| formula | case | theory | remark | energy of the heaped or upright form less the flat-lying form [eV] |
|---|---|---|---|---|
| a 6-atom In cluster on monolayer MoS2 | unreacted with the surface | HSE06+D3(BJ)//r²SCAN+rVV10 | the same calculation in r2SCAN+rVV10 missed its lab check; a larger cell may hold a lower, longer shape | 0.34 |
| a 4-atom Bi cluster on monolayer h-BN | unreacted with the surface | r²SCAN+rVV10 | this method missed its lab check | -1.51 |
| a 6-atom Al cluster on Co(0001) | unreacted with the surface | r²SCAN+rVV10 | this method missed its lab check; a larger cell may hold a lower, longer shape | 1.16 |
| Rh_3 cluster on Ru(0001) with a 1/4 ML (2×2) O overlayer in hcp hollow sites | unreacted with the surface | GGA-PBEsol | the same calculation in r2SCAN+rVV10 missed its lab check; rests on an intact structure that is metastable against reacting with the surface | 2.09 |
| supported Mo_5 cluster on the θ-TaN(0001) surface with a complete NH layer in the next N positions | unreacted with the surface | r²SCAN+rVV10 | this method missed its lab check; a much lower form may have been missed; rests on an intact structure that is metastable against reacting with the surface; the program warned about an electronic state; the slab's magnetism may be an artefact; an idealized termination | -2.88 |
| a 3-atom Ru cluster on α-cristobalite SiO2(101) with 4.9 NH2 per nm² | unreacted with the surface | GGA-PBEsol | the same calculation in r2SCAN+rVV10 missed its lab check; may include a change of the surface itself; rests on an intact structure that is metastable against reacting with the surface; the surface is metastable, as it has a lower form | -0.15 |
| a 3-atom Ir cluster on bare TiC(100) | unreacted with the surface | GGA-PBEsol | the same calculation in r2SCAN+rVV10 missed its lab check | 1.91 |
| Al3/4H-SiC(0001):H (one H on each top-layer Si) | unreacted with the surface | r²SCAN+rVV10 | this method missed its lab check; the flat form isn't level | -0.02 |
| a 6-atom Ru cluster on bare α-MoO3(010) | unreacted with the surface | r²SCAN+rVV10 | this method missed its lab check | -0.34 |
| Mn_6 cluster on the clean AlN(10$\bar{1}$0) surface | unreacted with the surface | GGA-PBEsol | the same calculation in r2SCAN+rVV10 missed its lab check; a larger cell may hold a lower, longer shape | -0.19 |
| adsorbed tin cluster of 3 atoms on the clean Ti-terminated TiN(111) surface | unreacted with the surface | GGA-PBEsol | the same calculation in r2SCAN+rVV10 missed its lab check; a much lower form may have been missed; the program warned about an electronic state; the slab's magnetism may be an artefact | 5.52 |
| Rh_2 cluster on fluorinated α-Al$_{2}$O$_{3}$(0001) (15.3 bridging F/nm²) | unreacted with the surface | HSE06+D3(BJ)//r²SCAN+rVV10 | the same calculation in r2SCAN+rVV10 missed its lab check; the flat form isn't level | 0.02 |
| a 3-atom Sn cluster on bare tetragonal W2N(001), of the β-Mo2N type | unreacted with the surface | RPBE | the same calculation in r2SCAN+rVV10 missed its lab check; the program warned about an electronic state; the surface is metastable, as it has a lower form | 4.78 |
| ruthenium cluster containing 4 atoms, supported on platinum(111) | unreacted with the surface | RPBE | the same calculation in r2SCAN+rVV10 missed its lab check | 0.90 |
| supported Ir_4 cluster on bare β-phase Si$_{3}$N$_{4}$(0001) | unreacted with the surface | GGA-PBEsol | the same calculation in r2SCAN+rVV10 missed its lab check; its magnetic state differs between methods; the surface is metastable, as it has a lower form | 0.03 |
| a 6-atom Rh cluster on monolayer 1T-PtSe2 | unreacted with the surface | r²SCAN+rVV10 | this method missed its lab check; rests on an intact structure that is metastable against reacting with the surface; the flat form isn't level | -0.45 |
| a 5-atom Ni cluster on monolayer MoSe2 | unreacted with the surface | r²SCAN+rVV10 | this method missed its lab check; rests on an intact structure that is metastable against reacting with the surface | -0.27 |
| 6-atom titanium nucleus on the graphene surface | unreacted with the surface | GGA-PBEsol | the same calculation in r2SCAN+rVV10 missed its lab check | -0.95 |
| Ru_5/1T-HfS$_{2}$ (monolayer) | unreacted with the surface | r²SCAN+rVV10 | this method missed its lab check; a larger cell may hold a lower, longer shape; rests on an intact structure that is metastable against reacting with the surface | 1.40 |
| tin cluster containing 5 atoms, supported on titanium(0001) | unreacted with the surface | GGA-PBEsol | the same calculation in r2SCAN+rVV10 missed its lab check; the program warned about an electronic state; the slab's magnetism may be an artefact | 0.76 |
| copper cluster containing 6 atoms, supported on silver(111) | unreacted with the surface | RPBE | the same calculation in r2SCAN+rVV10 missed its lab check | 0.03 |
| Cu4 cluster on Cu(111) | unreacted with the surface | GGA-PBEsol | the same calculation in r2SCAN+rVV10 missed its lab check | 0.72 |
| Ag_2/ML-WSe$_{2}$ (ML = monolayer) | unreacted with the surface | rev-vdW-DF2 | the same calculation in r2SCAN+rVV10 missed its lab check | -0.04 |
| ruthenium cluster containing 5 atoms, supported on tantalum(110) | unreacted with the surface | RPBE | the same calculation in r2SCAN+rVV10 missed its lab check | 3.04 |
| Ir_5 cluster on the clean GaN(10$\bar{1}$0) surface | unreacted with the surface | r²SCAN+rVV10 | this method missed its lab check; a larger cell may hold a lower, longer shape | 0.15 |
| Rh_2/1T-SnS$_{2}$ (monolayer) | unreacted with the surface | HSE06+D3(BJ)//r²SCAN+rVV10 | the same calculation in r2SCAN+rVV10 missed its lab check; rests on an intact structure that is metastable against reacting with the surface; the flat form isn't level | 0.78 |
| 3-atom Au cluster on clean Si(100), p(2×2) asymmetric-dimer reconstruction | unreacted with the surface | GGA-PBEsol | the same calculation in r2SCAN+rVV10 missed its lab check; may include a change of the surface itself; rests on an intact structure that is metastable against reacting with the surface | 0.94 |
| a 6-atom Zn cluster on W(110) | unreacted with the surface | GGA-PBEsol | the same calculation in r2SCAN+rVV10 missed its lab check; a larger cell may hold a lower, longer shape | 1.09 |
| a 5-atom Rh cluster on bare monoclinic HfO2(-111) | unreacted with the surface | r²SCAN+rVV10 | this method missed its lab check | -1.12 |
| a 3-atom Rh cluster on bare wurtzite ZnO(10-10) | unreacted with the surface | GGA-PBEsol | the same calculation in r2SCAN+rVV10 missed its lab check | 0.95 |
| adsorbed ruthenium cluster of 5 atoms on the clean W-terminated WC(0001) surface | unreacted with the surface | GGA-PBEsol | the same calculation in r2SCAN+rVV10 missed its lab check | 2.91 |
| indium cluster containing 4 atoms, supported on aluminum(111) | unreacted with the surface | RPBE | the same calculation in r2SCAN+rVV10 missed its lab check; a larger cell may hold a lower, longer shape | 0.41 |